{"compound": "ordered NbAs0.5P0.5 (010)", "space_group": "Imm2", "system": "film thickness 3.4 Å", "method": "PET-OMat-S (machine-learned potential)", "surface energy γ [J m⁻²]": 1.82}
{"compound": "lithium tetrachlorogallate", "space_group": "C2/m", "method": "r2SCAN+rVV10", "calculated smallest valence-to-conduction band gap at the same k-point [eV]": 3.715}
{"compound": "IrPdSi2 (100)", "space_group": "Pmn21", "system": "film thickness 5.2 Å", "method": "GGA-PBEsol", "nearest-neighbor distance averaged over all atoms [Å]": 2.353, "z_max − z_min of the slab's atomic positions [Å]": 3.403, "min. internuclear distance [Å]": 2.316}
{"compound": "karrooite (magnesium dititanate)", "space_group": "Cmcm", "system": "(001)-oriented surface, film thickness 15.2 Å", "method": "rev-vdW-DF2", "ionization potential [eV]": 6.40}
{"compound": "ordered Al0.5Ga0.5N", "space_group": "Cm", "method": "PET-OMAD-S (machine-learned potential)", "V/N [Å^3/atom]": 10.9}
{"compound": "Al3GaP4", "space_group": "P-43m", "system": "neutral P vacancy, 32-atom cell", "method": "r2SCAN+D4", "calculated maximum bandgap in the neighbourhood of the Fermi energy [eV]": 1.340, "calculated energy of the lowest unoccupied state relative to the highest occupied state [eV]": 0.000}
{"compound": "α-titanium(III) chloride", "space_group": "R-3", "system": "atomically thin sheet, thickness 1 layer", "method": "MACE-MPA-0 (machine-learned potential)", "remark": "doubtful: it includes the strain energy of another functional's geometry", "formation energy from the elements [eV per atom]": -1.71}
{"compound": "Sb2OTe2", "space_group": "C2/m", "system": "atomically thin sheet, thickness 1 layer", "method": "PBE+D3(BJ)", "nearest-neighbor distance averaged over all atoms [Å]": 2.496, "geometric thickness (center to center of the outermost atoms) [Å]": 4.181, "cell length a [Å]": 4.260, "b-axis length [Å]": 11.06}
{"compound": "ordered Sc0.5Al0.5N", "space_group": "R-3m", "method": "GGA-PBE", "cell length a [Å]": 3.055, "c [Å]": 14.81, "mass density [g cm⁻³]": 4.159, "nearest-neighbor distance averaged over all atoms [Å]": 2.127, "avg. distance from Sc to its 6 NNs [Å]": 2.209}
{"compound": "WSSe", "space_group": "C2/m", "method": "PBE+D3(BJ)", "mean layer spacing [Å]": 6.263}
{"compound": "alpha-NaFeO2-type SrHfN2 (11-20)", "system": "film thickness 9.9 Å", "method": "LDA", "conduction band minimum below the vacuum level [eV]": 2.19}
{"compound": "Mg3Hg2ZnS6", "space_group": "P3m1", "system": "Li substituting for Hg (site 1 of 2), 1 in 6", "method": "SevenNet-0 (machine-learned potential)", "substitution energy E_sub [eV]": -1.58}
{"compound": "ordered Zr0.5Ti0.5N", "space_group": "Pmmn", "method": "GGA-PBEsol", "electronic DOS in a window of about ±0.2 eV centered on the Fermi energy [states/eV per atom]": 0.373}
{"compound": "ordered Cd0.5Zn0.5Te", "space_group": "P-4m2", "system": "Va_Zn⁰, calculated in a cell of 32 atoms", "method": "GGA-PBEsol", "average outward displacement of the defect's nearest neighbors [Å]": -0.189, "maximum change in position of a host atom [Å]": 0.195}
{"compound": "MgZnAl4O8", "space_group": "F-43m", "method": "WC", "calculated maximum bandgap in the neighbourhood of the Fermi energy [eV]": 4.296, "calculated energy of the lowest unoccupied state relative to the highest occupied state [eV]": 4.296}
{"compound": "NiHfO3", "space_group": "R-3", "method": "GGA-PBE", "remark": "doubtful", "c [Å]": 13.99}
{"compound": "sodium lanthanum oxide", "space_group": "R-3m", "method": "GGA-PBEsol", "cell length a [Å]": 3.645, "c [Å]": 16.57}
{"compound": "Zn2InGa3O8", "space_group": "R-3m", "method": "GGA-PBE", "cell length a [Å]": 6.046, "c [Å]": 15.17}
{"compound": "SnGeTe3Se", "system": "atomically thin sheet", "method": "r2SCAN+D3(BJ)", "work function [eV]": 5.29}
{"compound": "Ti3NbN4", "space_group": "P4/mmm", "method": "GGA-PBEsol", "electronic DOS in a window of about ±0.2 eV centered on the Fermi energy [states/eV per atom]": 0.418}
{"compound": "L12 PdPt3 (111)", "system": "film thickness 11.4 Å", "method": "PET-OMat-S (machine-learned potential)", "surface energy γ [J m⁻²]": 1.46}
{"compound": "molybdenum ditelluride", "system": "Sb_Te in a sheet, 1 of 24 replaced", "method": "GGA-PBE", "remark": "doubtful", "work function [eV]": 4.80}
{"compound": "Ru2Rh (001)", "space_group": "C2/c", "system": "film thickness 10.6 Å", "method": "LDA", "nearest-neighbor distance averaged over all atoms [Å]": 2.573, "z_max − z_min of the slab's atomic positions [Å]": 8.459, "min. internuclear distance [Å]": 2.545}
{"compound": "ScNbSiGe", "space_group": "Pmc21", "method": "GGA-PBE", "electronic DOS in a window of about ±0.2 eV centered on the Fermi energy [states/eV per atom]": 0.256}
{"compound": "IrPtSi2", "space_group": "Pmn21", "system": "(100) surface, 5.3 Å film", "method": "rev-vdW-DF2", "work function [eV]": 5.08}
{"compound": "MnZnPCl", "space_group": "R3m", "system": "atomically thin sheet, 2L", "method": "PBE+D3(BJ)", "remark": "not the ground state", "energy of cleavage [J m⁻²]": 0.32}
{"compound": "ordered Cd0.5Mg0.5Te (11-20)", "space_group": "P3m1", "system": "film thickness 11.4 Å", "method": "GGA-PBE", "conduction band minimum below the vacuum level [eV]": 3.74}
{"compound": "CoNiB2", "space_group": "Amm2", "system": "C_B (next to 2 B), 8.33% C substitution", "method": "GGA-PBE", "remark": "doubtful: the average over energy may be far from the value at the Fermi level itself, and can even change the other way", "electronic DOS in a window of about ±0.4 eV centered on the Fermi energy [states/eV per atom]": 0.465}
{"compound": "La2Zn6PbSi3", "space_group": "P-6m2", "method": "revTPSS", "electronic DOS in a window of about ±0.4 eV centered on the Fermi energy [states/eV per atom]": 0.457}
{"compound": "Rb4HCl3", "space_group": "P4/mmm", "method": "PBE+D3", "remark": "doubtful: it includes the strain energy of another functional's geometry", "formation energy from the elements [eV per atom]": -1.59}
{"compound": "silicon dioxide", "space_group": "P6222", "lab value": "SiO2 (amorphous, fused silica): band gap = 9.0 eV (298 K)", "method": "GGA-PBEsol", "calculated bandgap energy [eV]": 5.47}
{"compound": "VWSi4", "space_group": "Cmmm", "method": "GGA-PBEsol", "incompressibility [GPa]": 205}